Computed values

Crystal, Symmetry, Functional, net magnetic moment μ [μB per atom]
Br₃CuRb, Pbcn, r2SCAN+rVV10, 0.00
In₄Pt₄Y₃, Immm, DFT-PBE, 0.00
Ba₂CuO₄Pd, Pmmm, DFT-r2SCAN, 0.00
F₃O₄RbRu₂, Cm, r2SCAN+rVV10, 0.00
Au₃Li₂Mn₄, Amm2, DFT-r2SCAN, 0.00
Fe₂Na₂O₅, P4/nmm, DFT-r2SCAN, 0.00
LaNi4Si, Cmmm, DFT-r2SCAN, 0.00
H₄K₂NiRb₂, I4/mmm, r2SCAN+rVV10, 0.00